DFT results

Formula & Symmetry & Functional & Calculated band gap [eV] \\
\hline
ZrRhPdAl & F-43m & HSE06 & 0.00 \\